Computed values

Within r²SCAN+rVV10, a C atom (bonded to 3 H and Al, and to Al of the surface) of intact adsorbed AlMe3 on bare NiAl(110) (coverage 1.08 per nm²) is found to have a distance from C to its nearest bonded H neighbour of 1.09 Å, a maximum bond distance r_max(C–H) of 1.10 Å, a C–Al bond length of 2.19 Å, a distance from adsorbate C to the bonded surface Al atom of 2.18 Å and a z − z(top heavy atom of the adsorbate-free surface) of 2.5 Å. An In atom (bonded to 5 O and 1 H; to 6 O without the defect; 1.86 Å from the defect) at an O vacancy holding one H (charge -1; as H on metal; the missing O was bonded to 2 In and 1 Ga; nearest metals Ga at 1.8 Å, In at 2.2 Å, In at 2.2 Å, Ga at 3.4 Å and In at 3.5 Å) in amorphous In-Ga-Zn oxide (In:Ga:Zn = 2:3:1) was studied in DFT (r2SCAN) (remark: not checked against measurements; a learned potential made the glass; it may ionize in a larger cell; metals trap two of the electrons, and in HSE06 such forms are almost never as stable as charge +1; includes a lasting rearrangement of the glass; without the cell's charged background, about 0.2 eV higher per unit of positive charge; with the core hole its sign may differ), where its In 1s BE shift (initial state only) vs. mean In BE of the defect-free film equals 0.03 eV and its defect-induced initial-state shift in the In 1s binding energy of the same atom equals 0.15 eV. Within rev-vdW-DF2//r²SCAN+rVV10, SiH(NMe2)3 adsorbed on Si(100)-(2×1), with one OH and one H on each dimer, and every OH on the same side of the row (adsorbed as the whole molecule, 0.85 per square nanometre) (remark: not checked against measurements) is found to have an electronic adsorption energy ΔE_ads, exothermic negative of -0.79 eV. one I atom filling a single Si vacancy 4.9 Å beneath the Ni/Si-terminated (111) facet of NiSi (crystal axes b, a, c in order of increasing length) was studied in rev-vdW-DF2, where its vertical offset of I above the highest atoms of the clean substrate equals -4.81 Å, its Δr(I) relative to the lattice site equals 0.14 Å, its closest iodine–nickel contact distance equals 2.44 Å, its closest iodine–silicon contact distance equals 2.91 Å, its q_Bader(I) equals 0.04 e and its maximum relaxation distance of any host atom equals 0.33 Å. O3* → O2* + O* on Cp-precovered Ru(0001) (1.9 Cp/nm²) (1.59 nm² surface supercell) was studied in r²SCAN+rVV10//rev-vdW-DF2 (remark: the same calculation in rev-vdW-DF2 missed its lab check on clean surfaces' barriers; an adsorbed state may be short-lived; no saddle, as the path falls straight to the products; a reactant or product has no intact minimum), where its maximum of the proposed path's energy profile (separately adsorbed products set to zero) equals 3.12 eV. Within HSE06 on r²SCAN geometries, the (111) ISF in GaAs (gallium arsenide) (F-43m) (10×10²⁰ h⁺/cm³ in the valence band) (remark: not checked against measurements) is found to have a fault energy per unit area of 41.4 mJ/m². The reaction O-H* + Ru(C6H6)(chd) → O-Ru(C6H6)(chd·H)* (Ru(C6H6)(chd) = (benzene)(1,3-cyclohexadiene)ruthenium) on amorphous HfO2 surface bearing 6.7 OH groups per nm² (1.19 nm² surface unit cell) was studied in ωB97M-V//r²SCAN+rVV10 (remark: not checked against measurements; one patch of a glass that a learned potential made), where its reaction energy before product desorption, relative to the separated reactants equals -0.76 eV. the gas-phase dissociative electron attachment e⁻ + BCl2(O2CH) → BCl(O2CH) + Cl⁻ was studied in CCSD(T)//ωB97X-D3(BJ) (remark: not checked against measurements), where its thermochemical onset at 0 K equals 0.85 eV. Be on In's site in zinc-blende InP (F-43m) (charge -1, no free-carrier scattering, 1e20 defects/cm³) was studied in r²SCAN + T-matrix and Boltzmann transport (remark: this method missed its lab check on dopants that give free carriers; the defect's scattering is probably a little low), where its average rate of phonon scattering by defects at 0.5 THz equals 0.052 ns⁻¹, its average rate of phonon scattering by defects at 1 THz equals 1.1 ns⁻¹, its average rate of phonon scattering by defects at 1.5 THz equals 7.8 ns⁻¹, its average rate of phonon scattering by defects at 2 THz equals 35 ns⁻¹ and its average rate of phonon scattering by defects at 3 THz equals 76 ns⁻¹. Within RPBE, Pd-doped Σ3 (112)[1-10] symmetric tilt grain boundary in bcc Mo (areal solute density 1/0.73 nm⁻²) (remark: the same calculation in r2SCAN missed its lab check) is found to have a lowest segregation energy, referenced to a substitutional site in bulk Mo (negative values favour segregation) of -0.48 eV. Within r²SCAN ΔSCF on r²SCAN+rVV10 geometries, a Cl atom (in Cl2HHf; bonded to Hf; one of 2 alike) of the adsorbed product of the step O-HfCl3* + H2 → O-HfHCl2* + HCl (earlier: HfCl4 binds at O-H and loses Cl as HCl) on hydroxylated α-cristobalite SiO2(101) (single silanols, 4.9 OH/nm²) (surface coverage 0.61 nm⁻²) (remark: not checked against measurements; the product may have lower forms) is found to have a Cl 2p3/2 XPS chemical shift referenced to the Cl atom bonded to Hf in the free HfCl4 molecule of -1.51 eV, an initial-state part of BE(Cl 2p3/2) − BE(2p3/2 of Hf-bonded Cl in HfCl4 gas) of -0.99 eV and a final-state contribution to the Cl 2p3/2 core-level shift relative to Cl bonded to Hf in gas-phase HfCl4 of -0.52 eV. Li7Sn2 (Cmmm) (structure optimized with r2SCAN, axes chosen so that b > a > c) was studied in LAK + Boltzmann transport with a constant relaxation time (remark: the same calculation in r2SCAN missed its lab check on Hall coefficients for a constant mean free path; a component's sign depends on the scattering that is assumed; so anisotropic that a polycrystal's value can lie far from the mean), where its weak-field ordinary Hall coefficient at 295 K with the magnetic field along the a axis equals -2.78 ×10⁻¹⁰ m³/C, its low-field Hall coefficient R_0 for H ∥ b at T = 295 K equals -0.239 ×10⁻¹⁰ m³/C, its R_H (ordinary, B → 0, B ∥ c, T = 295 K, negative if electron-like) equals -12.2 ×10⁻¹⁰ m³/C and its direction-averaged ordinary low-field Hall coefficient R_H at 295 K (negative for electrons) equals -5.09 ×10⁻¹⁰ m³/C. wurtzite-type GaN containing Zr at 6.25% of cation sites and charge-balancing cation vacancies at 2.08% of cation sites (cell relaxed to zero stress, single Ga44Zr3N48 SQS, all units switched together via the layered hexagonal phase) was studied in r²SCAN+rVV10, where its average volume per cation in the transition-state structure equals 22.67 Å3, its c/a (TS) equals 1.427 and its calculated band gap E_g (at the transition state) equals 1.82 eV. Within r²SCAN-D4//ωB97X-D3(BJ), gaseous SCl (name: sulfur monochloride) is found to have an adiabatic ionisation energy of 9.45 eV. the initial intermediate in aqueous-phase In–As bond breaking by H2SO4 in the In(OH)2(H2O)–AsH2 cluster model of InAs (3 further explicit waters, etchant at 1 mol/L, its parts already together, a path on which the metal first binds the new group; at this point: with the bond whole and a new group other than water on the metal) was studied in ωB97M-V/SMD//B3LYP-D4, where its Wiberg bond order (WBO) of the indium–arsenic bond to the leaving group equals 1.01, its q_IAO(central In) equals 1.28 e and its IAO charge on the leaving As equals -0.10 e. gaseous CH3CH2OSi(OCH2CH3)CH2CH2CH2NH2 was studied in ωB97M-V//ωB97X-D3(BJ) (remark: not checked against measurements), where its EA (adiabatic) equals 1.36 eV. An interstitial H atom in wurtzite cadmium selenide was studied in hybrid DFT (HSE06), where its highest thermodynamically stable charge state equals 1 e and its q_min (lowest stable charge state) equals 0.00 e. Within transition-state theory on optB88-vdW//r²SCAN+rVV10, the reaction [C4H9S]* + HfCpCl3 → Cl* + [C4H9S]Hf(C5H5)Cl2 (HfCpCl3 = trichloro(cyclopentadienyl)hafnium) at a full inhibitor layer of butanethiol (bound by BuSH → C4H9S* + ½ H2; 6.1 per nm²) on clean (111) surface of copper (1.48 nm² supercell, gas pressure 10 Pa) (remark: not checked against measurements; a surface atom is drawn up, over an unknown barrier; an inhibitor lifts off the surface, over an unknown barrier; from a constrained structure, not a true saddle; with estimated vibrations) is found to have a k_B T² d ln k/dT for the reaction from the adsorbed state at 250 °C of 2.72 eV, a log10[k(250 °C)/s⁻¹] for the adsorbed precursor state reacting of -13.5 and a lg of the reactive collision probability at the surface at 250 °C of -27.3. an unsaturated bond on Ge coordinated by three O atoms close to where nitrided GeO2 meets the Ge(001) surface (a-GeO2 side of interface 1, d = 5.1 Å) was studied in hybrid DFT (HSE06) (remark: one site in one model; this method missed its lab check), where its isotropic hyperfine coupling constant A_iso of the 73Ge nucleus with the most spin density, charge state 0 equals -604.0 MHz. Ga_i in amorphous InGaZnO4 (Fermi level in the centre of the gap) was studied in HSE06 on r²SCAN geometries (remark: not checked against measurements; a learned potential made the glass), where its most stable charge state equals 3 e. Within PBE0-D3(BJ)/SMD//B3LYP-D4 with no outer waters, the aqueous conversion of [Co(C2H7NO)2(H2O)2]²⁺ (octahedral, quartet, ligand bound by 2 alcohol OH and 2 amine N, protonated at coordinated alcohol O ×2) to [Co(C2H7NO)2(H2O)3]²⁺ (octahedral, quartet, ligand bound by 1 alcohol OH and 2 amine N, protonated at alcohol O and coordinated alcohol O) (balanced by liquid water; ligand, in any protonation state: ethanolamine) (remark: not checked against measurements) is found to have a Gibbs energy change under standard-state conditions at 25 °C of 18.8 kJ/mol. the gas-phase electron-impact dissociative ionization TiH3Cl + e⁻ → H⁺ + TiH2Cl + 2e⁻ was studied in PBE0-D3(BJ)//ωB97X-D3(BJ) (remark: not checked against measurements), where its thermochemical onset at 0 K equals 15.80 eV. an isolated pair of neutral P and Cs atoms (lowest electronic state found, relative to the separate atoms) was studied in scalar-relativistic r²SCAN (remark: not checked against measurements), where its interatomic potential energy U(r) at r = 1.2 Å equals 77.21 eV, its interatomic potential energy U(r) at r = 1.3 Å equals 52.53 eV, its interatomic potential energy U(r) at r = 1.4 Å equals 35.22 eV, its interatomic potential energy U(r) at r = 1.5 Å equals 23.31 eV, its interatomic potential energy U(r) at r = 1.6 Å equals 15.24 eV and its interatomic potential energy U(r) at r = 1.8 Å equals 6.246 eV. gaseous SiHEt2 (name: diethylhydridosilicon) was studied in ωB97M-V without VV10//ωB97X-D3(BJ) (remark: not checked against measurements), where its rotationally averaged electronic polarisability in the static limit equals 12.5 Å3. a threefold-coordinated Si atom (O_3≡Si•) near the interface of SiO2 on Si(001) (model 2) (a-SiO2 side of interface 1, d = 2.6 Å) was studied in hybrid DFT (HSE06) (remark: one site in one model; its depth differs with its charge; this method missed its lab check; includes rebonding), where its mass-weighted distortion ΔQ (+1/0) equals 10.2 amu^½ Å. the first transition state in the aqueous cleavage of the Ga-O bond of Ga(OH)2(H2O)-OSi(OH)3 (a cluster model of a silicate of Ga) by F⁻ (3 further explicit waters, etchant at 1 mol/L, a path on which the metal first binds the new group; at this point: Ga-F forms) was studied in ωB97M-V/SMD//B3LYP-D4, where its Wiberg bond order (WBO) of the gallium–oxygen bond to the leaving group equals 0.62, its q_IAO(central Ga) equals 1.33 e, its IAO charge on the leaving O equals -1.03 e and its bond order (Wiberg) of the nascent Ga–F bond equals 0.11. TaN (tantalum nitride) (P-6m2) (WC-type phase, biaxial tension in (11-20), ε_xx = ε_yy, σ_zz = 0, z normal to the plane) was studied in DFT (PBEsol), where its mean in-plane true stress σ_∥ (biaxial ε = 12%) equals 54.3 GPa, its mean in-plane true stress σ_∥ (biaxial ε = 14%) equals 53.9 GPa and its mean in-plane true stress σ_∥ (biaxial ε = 16%) equals 28.6 GPa. Ta on Ga's site in ZnInGaO4 (R3m) was studied in DD-RSH-CAM + a hydrogenic model with r²SCAN's band mass (remark: spin-orbit coupling matters here, and is left out; less sure for a partly filled d or f shell; the host's gap may be too wide), where its (2+/+) thermodynamic transition level above the valence band edge equals 4.36 eV, its (2+/+) thermodynamic transition level below the conduction band edge equals 0.11 eV, its (+/0) thermodynamic transition level above the valence band edge equals 4.44 eV and its (+/0) thermodynamic transition level below the conduction band edge equals 0.03 eV. Within LAK on r²SCAN geometries, an O atom (bonded to 2 Ga and 1 Zn at 1.84 to 2.06 Å) in amorphous mixed oxide of indium, gallium and zinc in the atomic proportions 1:2:1 (quenched, defect-free, sample ID 2) (remark: such values missed their lab check; a learned potential made the glass) is found to have a ¹⁷O quadrupole coupling C_Q (eQV_zz/h) of 4.15 MHz. Within TASK, rock-salt SnP (Fm-3m) (remark: not checked against measurements) is found to have a ρ₀λ product (constant mean free path approximation) of 9.33 ×10⁻¹⁶ Ω m². the gas-phase dissociation TiCp2Cl2 → TiCpCl2 + Cp was studied in PBE0-D3(BJ)//ωB97X-D3(BJ) (remark: not checked against measurements), where its BDE at 0 K equals 2.24 eV. a free-standing rock-salt (Fm-3m) ZnO(100) slab with 12 cation layers (bare surfaces) was studied in r²SCAN+rVV10 (remark: not checked against measurements), where its average metal–oxygen bond distance for surface O bonded to 5 cations equals 2.13 Å and its average q_Bader of surface O bound to 5 cations equals -1.29 e.